Calculated properties

At the PBEsol (partly with r²SCAN force constants) + T-matrix and Boltzmann transport level, an interstitial Al atom (Al_{i}) in boron nitride [#216] (1E20 defects/cc, defect charge +3, free-carrier scattering off) (remark: the same calculation in r2SCAN missed its lab check on dopants that give free carriers; the defect's scattering is probably a little low) shows a κ_lat at room temperature with boundary scattering (L = 20 nm) of 45.4 W/m·K, a κ_lat at room temperature with boundary scattering (L = 100 nm) of 90.2 W/m·K and a κ_lat at room temperature with boundary scattering (L = 1000 nm) of 158 W/m·K.